Calculated properties

Within r²SCAN, an O atom (bonded to 3 In; 3.13 Å from the defect) at interstitial H (charge +1; as a hydroxyl; nearest metals In at 2.4 Å, In at 2.6 Å, In at 2.7 Å, In at 2.9 Å and In at 3.0 Å) in amorphous In2O3 (a-In2O3) (remark: such values missed their lab check; a learned potential made the glass) is found to have an oxygen-17 quadrupolar coupling C_Q of 4.54 MHz and an asymmetry η_Q of the quadrupole coupling tensor of 0.64.